compound  theory  remark  log10 of the upper limit to the high-pressure-limit rate constant (s⁻¹) at 200 °C  log10 of the upper limit to the high-pressure-limit rate constant (s⁻¹) at 300 °C  log10 of the upper limit to the high-pressure-limit rate constant (s⁻¹) at 400 °C
gas-phase reaction BH3(PH3) → BH3 + PH3  a collision-limit estimate on ωB97M-V//PBE0-D3(BJ)  not checked against measurements  7.0  8.7  9.9
the gas-phase reaction ZrF3 → ZrF2 + F  a collision-limit estimate on ωB97M-V//PBE0-D3(BJ)  not checked against measurements; a ground state's spin is unsure  -57.2  -44.3  -35.2
gas-phase reaction Zn(nPr)2 → Zn(nPr) + nPr  a collision-limit estimate on PBE0-D3(BJ)  not checked against measurements  -9.0  -3.8  -0.2
gas-phase reaction Si(CF3)(NMe2)3 → Si(CF3)(NMe2)2 + NMe2  a collision-limit estimate on ωB97M-V//PBE0-D3(BJ)  not checked against measurements  -26.2  -18.1  -12.5